DFT results

transition-state theory on optB88-vdW//r²SCAN+rVV10 predicts that bis(ethylcyclopentadienyl)ruthenium adsorbed on a full inhibitor layer of 1,2-ethanedithiol (bound by ethanedithiol + NH2* → C2H5S2* + NH3; 3.4 per nm²) on a-Si₃N₄ surface bearing 4.3 NH₂ groups and 4.3 NH groups per nm² (1.16 nm² supercell) (remark: not checked against measurements; crowded by its periodic images; one patch of a glass that a learned potential made; the reference layer relaxed to a lower form; the slab has a lower form; with estimated vibrations) has an activation energy for molecular desorption from the Arrhenius equation at 250 °C of 0.85 eV, a lg(k_des/s⁻¹), molecular desorption, T = 150 °C of 8.1, a lg(k_des/s⁻¹), molecular desorption, T = 250 °C of 10.1 and a lg(k_des/s⁻¹), molecular desorption, T = 350 °C of 11.4.

transition-state theory on r²SCAN+rVV10 predicts that the reaction Ru(chd)(CO)3 → Ru(chd)(CO)2* + CO* (Ru(chd)(CO)3 = tricarbonyl(1,3-cyclohexadiene)ruthenium) on clean platinum (111) surface (1.07 nm² supercell, gas pressure 10 Pa) (remark: this method missed its lab check on sticking probabilities; a higher saddle may lie on the way; an unconfirmed saddle; from a constrained structure, not a true saddle; its electronic state is in doubt) has a decadic logarithm of the reverse reaction rate constant, k in s⁻¹, at 250 °C of 1.6.

ωB97M-V//r²SCAN+rVV10 predicts that the reaction [C2H5O]* + Hf(NEtMe)4 → NEtMe* + [C2H5O]Hf(NEtMe)3 (Hf(NEtMe)4 = tetrakis(ethylmethylamido)hafnium) at a full inhibitor layer of ethanol (bound by EtOH + OH* → C2H5O* + H2O; 5.9 per nm²) on amorphous HfO2 with 6.7 OH per nm² (1.19 nm² cell) (remark: not checked against measurements; crowded by its periodic images; from a constrained structure, not a true saddle; one patch of a glass that a learned potential made) has a surface reaction barrier starting from the adsorbed state of 2.67 eV.

r²SCAN+rVV10 predicts that GaCl3 adsorbed on a full inhibitor layer of aniline (bound by aniline → C6H6N* + ½ H2; 4.5 per nm²), less one molecule per cell, on bare TiN(100) (1.78 nm² cell) has a shortest distance from the molecule's Cl to the surface's Ti of 2.63 angstrom, a d(Ga_mol···C_inh), shortest of 2.08 angstrom, a height of the precursor Ga atom above the topmost heavy atom of the undisturbed layer of -1.8 angstrom and a total Bader charge of the adsorbed molecule of -0.31 e.